r2SCAN+rVV10 run on Cs2ThUS6 (Fm-3m, #225) finished: distance between the nearest uranium and sulfur atoms = 2.55 Å, distance between the nearest thorium and sulfur atoms = 2.75 Å, distance between the nearest cesium and sulfur atoms = 3.75 Å
r2SCAN+U run on CsVP2O7 (P2_1/c, #14) finished: distance between the nearest phosphorus and oxygen atoms = 1.51 Å, distance between the nearest vanadium and oxygen atoms = 1.96 Å, distance between the nearest cesium and oxygen atoms = 2.98 Å